Computed values

With HSE06 + transition-state theory with r²SCAN prefactors, we obtain for interstitial hydrogen in amorphous gallium zinc oxide (Ga:Zn = 5:1) (174-atom supercell, sample 7) (remark: a learned potential made the glass; the activation energy is too high, to judge by measurements) an Ea from an Arrhenius fit of the defect diffusivity over 100–400 °C, charge state +1 of 1.14 eV and a log₁₀(D₀ / cm² s⁻¹) for charge state +1, 100–400 °C of -1.4.